Calculated properties

| crystal | symmetry | theory | result |
|---|---|---|---|
| CsFeO2 | I-42d | r2SCAN+U | maximum altermagnetic splitting ΔE_max 0.12 eV |
| Na2MnH2O | Cc | DFT (r2SCAN) | maximum altermagnetic splitting ΔE_max 0.53 eV; mean altermagnetic band splitting 0.111 eV; stabilization energy of the best altermagnetic state over the best non-altermagnetic state 13.7 meV per magnetic atom |